Computed values

Formula  Theory  Remark  ΔrE for separately adsorbed species [eV]
Zn–F bond cleavage in adsorbed ZnF on Ru(0001), leaving Zn* and F*  r2SCAN+rVV10//rev-vdW-DF2  this method puts whole depositions too far uphill  0.11